According to r²SCAN, orthorhombic CaAg$_2$Al$_5$ in Immm has an imaginary part of the interband dielectric function at 3 eV of 18 and an imaginary part of the interband dielectric function at 5 eV of 3.3. At the r²SCAN level, tetragonal SrPdSnSi$_2$ in I4mm shows an imaginary part of the interband dielectric function at 0.5 eV of 46, an imaginary part of the interband dielectric function at 0.75 eV of 27, an imaginary part of the interband dielectric function at 1 eV of 36, an imaginary part of the interband dielectric function at 1.25 eV of 16, an imaginary part of the interband dielectric function at 1.5 eV of 13 and an imaginary part of the interband dielectric function at 2 eV of 15. At the r²SCAN level, tetragonal Pd$_5$Ga$_2$Sn in I4/mcm shows an imaginary part of the interband dielectric function at 3 eV of 8.5 and an imaginary part of the interband dielectric function at 5 eV of 7.3. At the r²SCAN level, rhombohedral CaIrO$_3$ (calcium iridate) in R$\bar{3}$c shows an imaginary part of the interband dielectric function at 0.5 eV of 22, an imaginary part of the interband dielectric function at 0.75 eV of 6.7, an imaginary part of the interband dielectric function at 1 eV of 2.6, an imaginary part of the interband dielectric function at 1.25 eV of 1.0, an imaginary part of the interband dielectric function at 1.5 eV of 0.52 and an imaginary part of the interband dielectric function at 2 eV of 2.7. According to r²SCAN+rVV10, orthorhombic CaMgSb$_2$ in Pnma has an imaginary part of the interband dielectric function at 0.5 eV of 20, an imaginary part of the interband dielectric function at 0.75 eV of 21, an imaginary part of the interband dielectric function at 1 eV of 17, an imaginary part of the interband dielectric function at 1.25 eV of 16, an imaginary part of the interband dielectric function at 1.5 eV of 19 and an imaginary part of the interband dielectric function at 2 eV of 8.3. According to r²SCAN, Pd4CuAs2 in P4/mmm has an imaginary part of the interband dielectric function at 0.5 eV of 45, an imaginary part of the interband dielectric function at 0.75 eV of 36, an imaginary part of the interband dielectric function at 1 eV of 29, an imaginary part of the interband dielectric function at 1.25 eV of 25, an imaginary part of the interband dielectric function at 1.5 eV of 22 and an imaginary part of the interband dielectric function at 2 eV of 14. At the r²SCAN level, cubic MnPd$_2$Cu in Fm$\bar{3}$m shows an imaginary part of the interband dielectric function at 3 eV of 13 and an imaginary part of the interband dielectric function at 5 eV of 6.3. According to r²SCAN, hexagonal CaAgSn in P$\bar{6}$m2 has an imaginary part of the interband dielectric function at 0.5 eV of 22, an imaginary part of the interband dielectric function at 0.75 eV of 15, an imaginary part of the interband dielectric function at 1 eV of 9.4, an imaginary part of the interband dielectric function at 1.25 eV of 16, an imaginary part of the interband dielectric function at 1.5 eV of 30 and an imaginary part of the interband dielectric function at 2 eV of 23. At the r²SCAN level, RhZn3 in Pmmn shows an imaginary part of the interband dielectric function at 0.5 eV of 57, an imaginary part of the interband dielectric function at 0.75 eV of 46, an imaginary part of the interband dielectric function at 1 eV of 29, an imaginary part of the interband dielectric function at 1.25 eV of 19, an imaginary part of the interband dielectric function at 1.5 eV of 17 and an imaginary part of the interband dielectric function at 2 eV of 17. At the r²SCAN level, tetragonal Sr$_2$Ag$_4$ZnAl$_3$ in P$\bar{4}$m2 shows an imaginary part of the interband dielectric function at 3 eV of 4.4 and an imaginary part of the interband dielectric function at 5 eV of 3.9. According to r²SCAN, orthorhombic NbPd$_6$Cu$_5$ in Cmmm has an imaginary part of the interband dielectric function at 0.5 eV of 45, an imaginary part of the interband dielectric function at 0.75 eV of 37, an imaginary part of the interband dielectric function at 1 eV of 36, an imaginary part of the interband dielectric function at 1.25 eV of 51, an imaginary part of the interband dielectric function at 1.5 eV of 42 and an imaginary part of the interband dielectric function at 2 eV of 34. According to r²SCAN, DyPtBi in F-43m has an imaginary part of the interband dielectric function at 0.5 eV of 12, an imaginary part of the interband dielectric function at 0.75 eV of 11, an imaginary part of the interband dielectric function at 1 eV of 10, an imaginary part of the interband dielectric function at 1.25 eV of 10, an imaginary part of the interband dielectric function at 1.5 eV of 11 and an imaginary part of the interband dielectric function at 2 eV of 20. According to r²SCAN, tetragonal Ta$_3$Ru$_2$ in P4/mmm has an imaginary part of the interband dielectric function at 0.5 eV of 83, an imaginary part of the interband dielectric function at 0.75 eV of 60, an imaginary part of the interband dielectric function at 1 eV of 41, an imaginary part of the interband dielectric function at 1.25 eV of 34, an imaginary part of the interband dielectric function at 1.5 eV of 32 and an imaginary part of the interband dielectric function at 2 eV of 19. At the r²SCAN level, tetragonal RuRh$_4$ in I4/m shows an imaginary part of the interband dielectric function at 3 eV of 18 and an imaginary part of the interband dielectric function at 5 eV of 3.9. According to r²SCAN, rhombohedral Ca$_4$Ag$_2$AuIn in R$\bar{3}$m has an imaginary part of the interband dielectric function at 0.5 eV of 167, an imaginary part of the interband dielectric function at 0.75 eV of 79, an imaginary part of the interband dielectric function at 1 eV of 23, an imaginary part of the interband dielectric function at 1.25 eV of 9.1, an imaginary part of the interband dielectric function at 1.5 eV of 5.4 and an imaginary part of the interband dielectric function at 2 eV of 3.9. According to r²SCAN, BaIn4Ge2 in P42/mnm has an imaginary part of the interband dielectric function at 3 eV of 11 and an imaginary part of the interband dielectric function at 5 eV of 4.1. According to r²SCAN, tetragonal SrAu$_2$Ga$_2$ in P4/nmm has an imaginary part of the interband dielectric function at 0.5 eV of 76, an imaginary part of the interband dielectric function at 0.75 eV of 48, an imaginary part of the interband dielectric function at 1 eV of 31, an imaginary part of the interband dielectric function at 1.25 eV of 28, an imaginary part of the interband dielectric function at 1.5 eV of 26 and an imaginary part of the interband dielectric function at 2 eV of 18. According to r²SCAN, hexagonal CaMg$_6$Zr in P$\bar{6}$m2 has an imaginary part of the interband dielectric function at 3 eV of 9.0 and an imaginary part of the interband dielectric function at 5 eV of 4.0. According to r²SCAN, trigonal Zr$_2$CuZn$_6$ in P$\bar{3}$m1 has an imaginary part of the interband dielectric function at 3 eV of 13 and an imaginary part of the interband dielectric function at 5 eV of 9.6. According to r²SCAN, NbIr2Zn in I4/mmm has an imaginary part of the interband dielectric function at 3 eV of 30 and an imaginary part of the interband dielectric function at 5 eV of 13. At the r²SCAN level, tetragonal CuAg$_4$Zn$_5$ in P4/mmm shows an imaginary part of the interband dielectric function at 3 eV of 9.9 and an imaginary part of the interband dielectric function at 5 eV of 3.5. According to r²SCAN, AuCu3-type UTl$_3$ has an imaginary part of the interband dielectric function at 0.5 eV of 82, an imaginary part of the interband dielectric function at 0.75 eV of 63, an imaginary part of the interband dielectric function at 1 eV of 58, an imaginary part of the interband dielectric function at 1.25 eV of 48, an imaginary part of the interband dielectric function at 1.5 eV of 33 and an imaginary part of the interband dielectric function at 2 eV of 19. At the r²SCAN level, rhombohedral ScTi$_4$S$_8$ in R$\bar{3}$m shows an imaginary part of the interband dielectric function at 0.5 eV of 10, an imaginary part of the interband dielectric function at 0.75 eV of 3.2, an imaginary part of the interband dielectric function at 1 eV of 2.4, an imaginary part of the interband dielectric function at 1.25 eV of 4.4, an imaginary part of the interband dielectric function at 1.5 eV of 7.0 and an imaginary part of the interband dielectric function at 2 eV of 12. According to r²SCAN, orthorhombic RuRhInSn in Pmmm has an imaginary part of the interband dielectric function at 3 eV of 12 and an imaginary part of the interband dielectric function at 5 eV of 7.5.